Simulation summary

| crystal | space group | system | theory | frequency of the highest optical mode at Γ in the computed cell [1/cm] |
|---|---|---|---|---|
| orthorhombic Al2Ga2PAs2Sb | Amm2 | m/n superlattice, m = 1, n = 1 | GFN1-xTB (tight binding) | 365.4 |